[PBE0] orthorhombic Sc2PbS4 (Pnma), (001) biaxial strain, ε = +1.2%: theoretical Eg (direct) = 3.329 eV